First-principles data

LDA predicts that kesterite Cu2HgSnSe4 has a formation energy of -0.2 eV/atom.
GGA-PBEsol predicts that Fe2Al3Ga [C2] has a formation energy of -0.3 eV/atom.
optB88-vdW gives RbGaBiH [P3m1] a formation energy of -0.4 eV/atom.
r²SCAN predicts that Pb2BiI [R-3m] has a formation energy of -0.3 eV/atom.
SevenNet-0 (machine-learned potential) predicts that inverse Heusler Fe2CoGe has a formation energy of -0.2 eV/atom.
rev-vdW-DF2 predicts that Ca2Ir4InGe3 [P-4m2] (remark: doubtful: it includes the strain energy of another functional's geometry) has a formation energy of -0.5 eV/atom.
r²SCAN gives Rb2Li2HfTe4 [C2/m] a formation energy of -1.2 eV/atom.
RPA@r2SCAN predicts that Nb5Cr [P4/mmm] has a formation energy of 0.0 eV/atom.